Computed values

bixbyite indium sesquioxide [Ia-3, #206], substitutional C on the O site, net charge +4, off-centre C in the optimised geometry, akin to an interstitial with an adjacent vacancy by GGA-PBEsol (remark: rough, as an atom is too loosely held to be harmonic) → k_stretch(C–O) for the O closest to C among those adjacent to it or to its initial site 41.4 eV/Å², spring constant for stretching between carbon and the 2nd closest oxygen atom adjacent to it or to its initial position 35.2 eV/Å², k_stretch(C–In) for the In closest to C among those adjacent to it or to its initial site 7.9 eV/Å², spring constant for stretching between carbon and the 2nd closest indium atom adjacent to it or to its initial position 4.7 eV/Å², stretching constant k(C–In) for the 3rd nearest In among atoms neighboring C or its starting site 3.1 eV/Å², k_stretch(C–In) for the 4th closest In to C among those adjacent to it or to its initial site -0.1 eV/Å²
zinc monoxide, substitutional C on the Zn site, q = +2, C displaced from the lattice site after relaxation by r²SCAN (remark: rough, as an atom is too loosely held to be harmonic) → C–O bond-stretching force constant k (3 closest O among the neighbours of C and of its original site) 27.4 eV/Å², k_stretch(C–O) for the 4th closest O to C among those adjacent to it or to its initial site -1.9 eV/Å²